First-principles data

formula, symmetry, system, functional, remark, result
CrIn2S4, #74, -, DFT (PBEsol), -, DOS near EF (about ±0.4 eV) 0.311 states/eV per atom; near-EF spin polarization -4.83 %; largest single-site spin moment (m_max) 2.820 Bohr magnetons
Nb3Ir5, #38, -, hybrid DFT (HSE06), -, DOS near EF (about ±0.4 eV) 0.466 states/eV per atom
Pt8Pd, -, "slab cut parallel to the (110) plane, slab thickness ca. 12 Å, Miller indices {100} in the underlying cubic lattice, Ir substitution at the outermost Pt positions", MS1, -, DOS near EF (about ±0.2 eV) 1.452 states/eV per atom
Cs2TlTiCl6, #148, "selenium on the chlorine site, 1-in-18 replacement", TASK, -, net spin magnetisation per cell 2 Bohr magnetons; largest single-site spin moment (m_max) 0.973 Bohr magnetons
(110)-oriented Zr2TiNbN4 surface, #99, slab thickness = 11.1 Å, MACE-MPA-0 (machine-learned potential), -, surface energy γ 1.23 J m⁻²
(10-10)-oriented VMoP2 surface, #164, slab thickness = 10.9 Å, vdW-DF3-opt1, -, computed Eg 0.00 eV
SrLa2Rh9, #166, -, DFT (r2SCAN), -, unit-cell parameter a 5.341 angstrom; unit-cell parameter c 26.40 angstrom
ZrTiGe, #139, -, hybrid DFT (HSE06), -, computed Eg 0.00 eV
Sr3Cr2O8, R-3m, "neutral O vacancy (2-fold site), 26-atom cell", r2SCAN+rVV10, "doubtful: differences from other cells or methods may come from unequal k-meshes, smearings or other settings", largest single-site spin moment (m_max) 1.828 Bohr magnetons
(100)-oriented perovskite CaNbO3 surface, -, slab thickness = 5.6 Å, DFT (r2SCAN), -, work function Φ 2.83 eV
(010)-oriented Mg3Se2Te surface, #9, slab thickness = 19.4 Å, DFT (PBEsol), -, ionization potential (IP) 6.08 eV
(010)-oriented Y2CuTe surface, #63, slab thickness = 11.2 Å, hybrid DFT (HSE06), -, DOS near EF (about ±0.2 eV) 0.459 states/eV per atom
Al7P4Sb3, #146, -, DFT (PBEsol), -, "C44 32.95 GPa; ν_VRH 0.275; estimated Vickers hardness (empirical correlation) 5.603 GPa; speed of sound (longitudinal, polycrystalline) 5.950 km s⁻¹; aggregate shear-wave velocity VS 3.315 km s⁻¹; θD^el 381.9 K"
Cs2Ga2As2O, #12, -, hybrid DFT (HSE06), -, separation of the closest pair of atoms 1.872 angstrom
Co2Ni8Zn, C2/m, -, N12, -, DOS near EF (about ±0.4 eV) 1.279 states/eV per atom; near-EF spin polarization -55.67 %; largest single-site spin moment (m_max) 1.608 Bohr magnetons
SnSO, #74, -, MACE-MPA-0 (machine-learned potential), -, "modulus of rigidity (Hill average) 27.46 GPa; polycrystalline Young's modulus (Hill) 69.85 GPa; ν_VRH 0.272; speed of sound (longitudinal, polycrystalline) 4.255 km s⁻¹; aggregate shear-wave velocity VS 2.382 km s⁻¹; θD^el 295.4 K"
(111)-oriented Ca2Rh6B surface, #225, slab thickness = 4.7 Å, DFT (r2SCAN), -, work function Φ 3.69 eV
Mg3PdAu5Zn3, Imm2, -, hybrid DFT (HSE06), doubtful: the cell and its end members may not have kept one structure, energy relative to the composition-weighted average of MgPd2Zn and MgAu2Zn in their I4/mmm forms 0.704 meV atom⁻¹
CdGa2SnAs4, #121, "lead on the tin site, 1-in-5 replacement", DFT (r2SCAN), -, unit-cell parameter a 5.881 angstrom; unit-cell parameter c 11.82 angstrom; average bond length at the dopant site (4 nearest neighbors) 2.691 angstrom; relative change in volume per atom 0.543 %
(110)-oriented Mg5In4Al surface, #123, slab thickness = 8.9 Å, optB88-vdW, -, work function Φ 4.07 eV
(100)-oriented ScPd5Ag2 surface, #139, slab thickness = 9.9 Å, r2SCAN+D3(BJ), -, work function Φ 4.52 eV
(100)-oriented Sr2In2O5 surface, #12, slab thickness = 9.6 Å, mBEEF, -, E_vac − E_CBM 2.44 eV
(110)-oriented TiTaMoRh surface, #216, slab thickness = 8.8 Å, HSEsol+SOC, -, DOS near EF (about ±0.2 eV) 0.510 states/eV per atom
SrMg2Bi2, #2, "calcium on the strontium site, 1-in-5 replacement", DFT (PBEsol), -, computed energy of the lowest unoccupied state relative to the highest occupied state 0.000 eV
(100)-oriented Li2AgAsS4 surface, #121, slab thickness = 13.9 Å, sX-LDA, -, computed Eg (direct) 1.901 eV
W2Cu3Pt9Ni2, #42, -, MACE-MPA-0 (machine-learned potential), -, bulk elastic modulus 239 GPa
HfV6Ge6, #191, "tungsten on the vanadium site, 1-in-18 replacement", DFT (r2SCAN), doubtful, energy of substitution 1.00 eV
Pt6PdAl, #123, "nickel on the palladium site, 1-in-4 replacement", r2SCAN+rVV10, -, DOS near EF (about ±0.4 eV) 0.949 states/eV per atom
BaRu2O8, #2, "nitrogen on the oxygen site (site 3 of 3), 1-in-24 replacement", hybrid DFT (HSE06), -, net spin magnetisation per cell 5 Bohr magnetons; largest single-site spin moment (m_max) 0.538 Bohr magnetons
Sn3Si4, #12, "neutral tin-on-silicon antisite defect (site 4 of 4), 42-site supercell, μ_Si at the Si-rich limit", hybrid DFT (HSE06), doubtful: it includes the strain energy of another functional's geometry, formation enthalpy -0.85 eV
(110)-oriented Ni5Ga4Al surface, #123, slab thickness = 4.1 Å, DFT (LDA), -, DOS near EF (about ±0.2 eV) 0.690 states/eV per atom
La6Sb2AsTe3, #2, "neutral tellurium vacancy defect (site 2 of 2), 36-atom supercell", DFT (r2SCAN), -, DOS near EF (about ±0.4 eV) 0.496 states/eV per atom